Computed values

## amorphous HfO2 with 6.7 OH per nm², reaction MoOCl4 → MoOCl3* + Cl*, 1.19 nm² cell
rev-vdW-DF2//r2SCAN+rVV10 results
remark: r2SCAN+rVV10 missed its lab check on barriers; a lower path may exist; a proton moves first, over the path's highest saddle; one patch of a glass that a learned potential made
transition-state energy of a proton's move on adsorption (relative to the separated reactants): -0.27 eV